{"formula": "KAlSe2", "sg": "I4/mcm", "xc": "hybrid DFT (HSE06)", "computed smallest direct band-gap energy Eg,dir [eV]": 3.97, "computed band gap in the presence of spin-orbit coupling [eV]": 3.84}